At the r²SCAN level, uranium iridium silicide (UIrSi) in Pnma, orthorhombic shows a C44 of 68.0 GPa, a C55 of 66.4 GPa and a C66 of 55.0 GPa.

At the r²SCAN level, scandium cobalt germanide (Sc<sub>2</sub>Co<sub>2</sub>Ge) in C2/c, monoclinic (remark: metallic, and in good metals electrons carry most of the heat) shows a K/μ of 2.29, a v<sub>l</sub> of 5.54 km/s, a transverse acoustic velocity of 2.91 km/s, a v<sub>m</sub> of 3.26 km/s, a T<sub>D</sub> of 387 K and a minimal lattice thermal conductivity (k<sub>min</sub>) of 1.0 W m⁻¹ K⁻¹.

According to r2SCAN+rVV10, Ce<sub>2</sub>SBr<sub>2</sub> in R-3m, rhombohedral has a Ce 5d partial density of states at the Fermi level per eV per Ce atom of 0.63, a Ce 4f partial density of states at the Fermi level per eV per Ce atom of 0.63, a S 3p partial density of states at the Fermi level per eV per S atom of 0.021 and a Br 4p partial density of states at the Fermi level per eV per Br atom of 0.025.

According to r²SCAN, NdPdTl in P-62m has a main component V<sub>zz</sub> of the EFG tensor at Tl of -15.4 ×10²¹ V/m² and a Tl quadrupolar asymmetry parameter η<sub>Q</sub> of 0.01.

At the r2SCAN+U level, cesium thallium neptunium bromide (CsTlNpBr<sub>6</sub>) in P-31c, trigonal shows an occupation n_5p per Cs atom of 6.0, a normalized first moment of the occupied Cs 5p projected density of states about the VBM of -6.77 eV, an occupation n_6s per Tl atom of 2.0, a normalized first moment of the occupied Tl 6s projected density of states about the VBM of -3.54 eV, an occupation n_6p per Tl atom of 0.7 and an occupation n_6d per Np atom of 2.2.

At the r2SCAN+rVV10 level, lithium scandium iodide (Li<sub>3</sub>ScI<sub>6</sub>) in C2, monoclinic shows an electron density-of-states effective mass of 5.7 mₑ, an effective DOS N<sub>c</sub> (T = 300 K) of 3.5e+20 cm^-3, an energy offset of the second conduction band from the first of 0.01 eV, an effective mass (holes) of 1.4 mₑ, a m<sub>dh</sub>* of 3.1 mₑ and an effective density of states in the valence band at room temperature of 1.3e+20 cm^-3.

According to r2SCAN+rVV10, Sn<sub>3</sub>I<sub>4</sub>Br<sub>2</sub> in P-3m1, trigonal has an electron effective mass of 0.46 mₑ.

At the r²SCAN level, TlTaSi3O9 in P-6c2 shows an electron density-of-states effective mass of 10 mₑ, an effective DOS N<sub>c</sub> (T = 300 K) of 8.1e+20 cm^-3, an energy offset of the second conduction band from the first of 0.00 eV, an effective mass (holes) of 3.5 mₑ, a m<sub>dh</sub>* of 5.5 mₑ and an effective density of states in the valence band at room temperature of 3.2e+20 cm^-3.

According to r²SCAN, Ta3Nb6W in P21/m has a DOS at E<sub>F</sub> with SOC of 1.18 per eV per atom and a binding energy per atom relative to free atoms (SOC included) of 6.83 eV/atom.

At the r²SCAN level, CrMnRuSn intermetallic in F-43m, cubic shows a DOS at E<sub>F</sub> with SOC of 0.39 per eV per atom.

According to r2SCAN+rVV10, SiS<sub>2</sub> in P2<sub>1</sub>/c, monoclinic has a C11 of 22.7 GPa, a C12 of 11.6 GPa, a C13 of 5.1 GPa, a C22 of 27.7 GPa, a C23 of 15.5 GPa and a C33 of 74.6 GPa.

At the r²SCAN level, palladium rhodium oxide (PdRhO<sub>3</sub>) in Cmmm, orthorhombic shows a relative change in magnetic moment per unit volumetric strain, (dM/M)/(dV/V) of 1.85 and a bulk modulus of 207 GPa.

According to r²SCAN, Al<sub>3</sub>PtMgCa<sub>2</sub>Ge<sub>2</sub> in Amm2, orthorhombic has a C44 of 60.7 GPa, a C55 of 69.4 GPa and a C66 of 64.8 GPa.

According to r2SCAN+U shifted to the HSE06 gap, strontium manganese fluoride (SrMnF<sub>5</sub>) in C2/c, monoclinic has a photon energy at which the direct absorption coefficient reaches 1 μm⁻¹ of 4.13 eV, a calculated optical absorption onset relative to E<sub>g</sub> of 0.13 eV, a photon energy at which the direct absorption coefficient reaches 10 μm⁻¹ of 6.69 eV, an α<sub>direct</sub> at λ = 589 nm of 0.00 per μm and an ideal solar cell efficiency η (thickness L = 0.5 μm, direct absorption) of 0.0 %.

At the r2SCAN+rVV10 level, PaBrCl<sub>4</sub> in Pnnm, orthorhombic shows a calculated minimum vertical gap between the valence and conduction bands of 2.72 eV and a calculated E<sub>gap</sub> with SO coupling of 2.51 eV.

According to r²SCAN, Hf<sub>3</sub>O<sub>3</sub>N<sub>2</sub> in Cm, monoclinic has a C46 of -0.3 GPa.